- TaInO₂ [P6̄m2, No. 187]: PBE (remark: without LO-TO splitting) ω_max(Γ) 547 cm^-1